| compound | functional | remark | result |
|---|---|---|---|
| amorphous Ge–As–Se (37 at.% Ge, 17 at.% As and 46 at.% Se) | r2SCAN+D3 | a learned potential made the glass | theoretical gap without tail states 1.41 eV |
| amorphous La-Si-O-N (cation ratio La:Si = 55:45, N/(N+O) = 0.44) | r2SCAN+rVV10 | a learned potential made the glass | density 5.145 g/cm³; Young's modulus 93.3 GPa; mean coordination of the cations 5.55; mean bond length 2.270 Å; formation energy -2.56 eV/atom |
| amorphous Fe–Ta–P (70 at.% Fe, 6 at.% Ta and 24 at.% P) | r2SCAN | a learned potential made the glass | density 7.871 g/cm³; mean coordination 12.0; mean bond length 2.579 Å; formation energy -0.159 eV/atom |
| amorphous TiTaSiBaOx (Ti:Ta:Si:Ba = 42:40:11:7) | r2SCAN+rVV10 | a learned potential made the glass | density 5.589 g/cm³; Young's modulus 99.0 GPa; mean coordination of the cations 5.66; mean bond length 2.023 Å; formation energy -3.15 eV/atom |